Calculated properties

According to DFT (PBEsol), TiN (P-62m) has an average DOS within approximately ±0.4 eV of the Fermi level of 0.673 states/eV per atom. At the DFT (PBEsol) level, a fluorine-for-nitrogen substitution (next to 2 Nb, 1 Ti and 3 W) in TiNbW2N4 (Amm2) (1/12 substitution) (remark: doubtful: the cell isn't fully relaxed) shows an average DOS within approximately ±0.4 eV of the Fermi level of 0.283 states/eV per atom. According to HSE06 hybrid DFT, a neutral gallium-on-nitrogen antisite defect (1-fold site) in Ga5N2P2Sb (Cm) (30-atom supercell) (remark: doubtful: a label or description may not fit the structure that was computed) has an average DOS within approximately ±0.4 eV of the Fermi level of 0.114 states/eV per atom. According to DFT (PBEsol), ZrMn6AlSn5 (P-6m2) has an average DOS within approximately ±0.4 eV of the Fermi level of 0.623 states/eV per atom, a degree of spin polarisation around E_F of 7.98 % and a maximum spin magnetic moment on a single atom of 2.204 μB. At the HSE06 hybrid DFT level, a neutral missing zirconium atom in Zr2Ta2MoC5 (C2/m) (30-atom supercell) shows an average DOS within approximately ±0.4 eV of the Fermi level of 0.223 states/eV per atom. According to HISS, a neutral missing gold atom (next to 1 In and 8 Mg) in Mg3Au2In (Pmc21) (24-atom supercell) (remark: doubtful) has an average DOS within approximately ±0.4 eV of the Fermi level of 0.258 states/eV per atom. At the HSE06 hybrid DFT level, a neutral missing carbon atom (next to 6 Ta) in Ta5WC6 (C2/m) (36-atom supercell) shows an average DOS within approximately ±0.4 eV of the Fermi level of 0.281 states/eV per atom. At the r2SCAN+SOC level, a titanium-for-niobium substitution in TaNb2W4Mo (Pmmm) (1/8 substitution) shows an average DOS within approximately ±0.4 eV of the Fermi level of 0.574 states/eV per atom. At the HSE06 hybrid DFT level, BaCaPdAg (C2) shows an average DOS within approximately ±0.4 eV of the Fermi level of 0.417 states/eV per atom. At the DFT (PBEsol) level, a neutral Sr vacancy in SrCaCuGe2Si (Fmmm) (24-atom cell) shows an average DOS within approximately ±0.4 eV of the Fermi level of 0.335 states/eV per atom. At the r2SCAN meta-GGA level, Ta2WSi2 (P4/mbm) shows an average DOS within approximately ±0.4 eV of the Fermi level of 0.508 states/eV per atom. According to r2SCAN meta-GGA, a nitrogen-for-oxygen substitution in GdNiO3 (R-3c) (N doping level: 16.7%) has an average DOS within approximately ±0.4 eV of the Fermi level of 0.214 states/eV per atom, a degree of spin polarisation around E_F of 74.68 %, a total magnetization of the cell of 15 μB and a maximum spin magnetic moment on a single atom of 6.920 μB. At the HSE06 hybrid DFT level, an aluminum-for-magnesium substitution in MgNbGa2 (P4/mmm) (1/8 substitution) shows an average DOS within approximately ±0.4 eV of the Fermi level of 0.403 states/eV per atom. According to DFT (PBEsol), a tin-for-aluminum substitution (site 3 of 4) in Al4Hf2ZrC6 (R3m) (1/16 substitution) has an average DOS within approximately ±0.4 eV of the Fermi level of 0.134 states/eV per atom. According to SG4, hexagonal GaTe (P63/mmc) has an average DOS within approximately ±0.4 eV of the Fermi level of 0.038 states/eV per atom. At the r2SCAN meta-GGA level, Sn substituting for Al (site 1 of 3) in MgLa2Zn3Al4 (C222) (1 in 12) shows an average DOS within approximately ±0.4 eV of the Fermi level of 0.309 states/eV per atom.